First-principles data

amorphous In-Ga mixed oxide with a molar In-to-Ga ratio of 1:1, In atom (bonded to 5 O; 3.45 Å from the defect) at an O vacancy with one H 2.1 Å away (charge -1; as H on metal; the missing O was bonded to 1 In and 2 Ga; the metals nearest to the vacant site are Ga at 1.4 Å, In at 1.7 Å, Ga at 2.5 Å, Ga at 3.4 Å and Ga at 3.4 Å) by LAK on r2SCAN geometries (remark: such values missed their lab check, which had only other elements; a learned potential made the glass; the structure isn't a minimum in HSE06; metals trap two of the electrons, and in HSE06 such forms are almost never as stable as charge +1) -> quadrupole coupling C_Q of ¹¹⁵In -228 MHz
amorphous In-Zn mixed oxide with a molar In-to-Zn ratio of 1:3, Zn atom (bonded to 4 O; 3.72 Å from the defect) at an O vacancy with one H 3.7 Å away (charge -1; as H on metal; the missing O was bonded to 4 Zn; the metals nearest to the vacant site are Zn at 1.3 Å, Zn at 1.7 Å, Zn at 1.7 Å, Zn at 2.8 Å and In at 3.3 Å) by r²SCAN (remark: such values missed their lab check; a learned potential made the glass; it may ionize in a larger cell; metals trap two of the electrons, and in HSE06 such forms are almost never as stable as charge +1; includes a lasting rearrangement of the glass) -> quadrupole coupling C_Q of ⁶⁷Zn -17.5 MHz, field-gradient asymmetry η 0.66
B_Si–H complex near the Si(001)/HfO₂ interface, 3.1 Å into the silicon from its upper (001) interface with HfO₂ (interface 1) by HSE (remark: one site in one model; the passivant doesn't stay bonded at the defect; its depth differs with its charge; not checked against measurements) -> binding energy (positive if bound) relative to interstitial H 7.9 Å into the Si (Fermi level at the VBM of Si) 1.16 eV, binding energy (positive if bound) relative to interstitial H 7.9 Å into the Si (Fermi level at mid-gap of Si) 1.29 eV, binding energy (positive if bound) relative to interstitial H 7.9 Å into the Si (Fermi level at the CBM of Si) 0.65 eV
reaction W((CH3)3CN)2(N(CH3)2)2(g) + 9 H2(g) → W(s) + 2 N2(g) + 12 CH4(g) by ωB97M(2) with measured sublimation enthalpies (remark: the same calculation in ωB97M-V missed its lab check) -> reaction enthalpy at 298 K -7.19 eV
AlN, Feᵢ defect, defect charge of +2 by r2SCAN + T-matrix (remark: not checked against measurements; the defect's scattering is probably a little low; a charged defect's resonance can depend on the cell's size) -> lowest resonant phonon-scattering frequency (sharp or broad, from the scattering phase shifts) 7.0 THz
aqueous cleavage of the Si-O bond of Si(OH)-O at a corner of the cube Si8O12, whose other corners bear H (a cluster model of SiO2) by F⁻, 1 M etchant, 3 more waters treated explicitly, associative channel by r2SCAN-D4/SMD//B3LYP-D4 (remark: this method missed its lab check) -> Gibbs energy barrier at 25 °C (largest rise from the reactants or any minimum reached first) 55.4 kJ/mol, log10 of the Eyring rate per bond in s⁻¹ (25 °C, 1 mol/L of etchant) 3.1
Ni (space group Fm3̄m), vacancy-trapped phosphorus, ferromagnetic state, vacancies in thermal equilibrium, PH₃ and H₂ partial pressures both 1 bar, provided no compound forms by PBEsol on rescaled RPBE geometries (remark: not checked against measurements; beyond the dilute limit, so only a formal value) -> log10 of the solubility in P atoms per host atom (100 °C) 22.1, log10 of the solubility in P atoms per host atom (400 °C) 13.0, log10 of the solubility in P atoms per host atom (800 °C) 8.9
V₂N (space group P3̄1m), Cᵢ diffusion, on the way C takes a site of N and pushes that atom out, at the highest saddle for diffusion along [001], C next to 6 V, host N displaced off the lattice sites by r²SCAN (remark: rough, from a coarse k-mesh) -> relaxation volume 6.7 Å³